Calculated properties

## Mo(110) at a terrace loading of 0.9 I/nm², etch step *MoI2 + *I → MoI3(g) (the Mo is an adatom, and takes I from the terrace), cell area 1.12 nm²
r2SCAN+rVV10 results
Mo-I distance at the transition state (a bond that the reaction forms): 3.82 Å
Mo-I distance at the transition state (a bond that the reaction breaks, shorter of two): 2.83 Å
Mo-I distance at the transition state (a bond that the reaction breaks, longer of two): 3.82 Å
lower bound on the transition state's imaginary frequency: 38 cm-1